According to r²SCAN+rVV10, K2TlInI4 in P2/m has a splitting of the top two valence bands of 0.56 eV.
At the r2SCAN level, YScGa3 in Cmcm shows a reflectance trough wavelength of 430 nm and a reflectance at the dip of 39 %.